Formula; Symmetry; Theory; Remark; Result
InAu4Ca2Ge3; P-4m2, No. 115; DFT-r2SCAN; -; "C11 108 GPa; C12 51.0 GPa; C13 74.7 GPa; C33 130 GPa; C44 22.6 GPa; C66 20.0 GPa"
NiZnCuF6; P4_2nm, No. 102; r2SCAN+U; elastically unstable; "C11 114 GPa; C12 94.1 GPa; C13 103 GPa; C33 199 GPa; C44 -36.9 GPa; C66 95.2 GPa"
InPd6Y12; Im-3, No. 204; DFT-r2SCAN; -; "C11 103 GPa; C12 42.4 GPa; C44 21.4 GPa"
MoSr3N4; Pbca, No. 61; DFT-r2SCAN; -; "C44 21.3 GPa; C55 38.6 GPa; C66 27.3 GPa"